trigonal Al2 Ba3 O9 Ti1 (P-3m1, no. 164)
functional: GAM
formation energy per atom: -2.23 eV atom⁻¹